rearranged OH-terminated amorphous InGaZnO₄ with 6.9 OH/nm² replaced by Br, 1.16 nm² cell; r2SCAN+rVV10 (remark: a rebuilt layer, which a real surface needn't reach; from a provisional projection; one patch of a glass that a learned potential made); ICOHP_avg,before of retained Zn–O back bonds for surface Zn that ends up bonded to 1 added Br: -1.57 eV; mean ICOHP per intact Zn–O back bond in the modified surface, surface Zn carrying 1 added Br: -1.84 eV
a rearranged form of bare monoclinic HfO2(001), after adsorbing 11.4 HCl per nm², 1.05 nm² cell; r2SCAN+rVV10 (remark: a rebuilt layer, which a real surface needn't reach; from a provisional projection); average ICOHP of the intact Hf–O back bonds before surface modification (lifted surface Hf bonded to 4 added Cl): -7.50 eV; mean ICOHP of unbroken Hf–O backbonds after surface modification (lifted surface Hf bound to 4 added Cl): -3.76 eV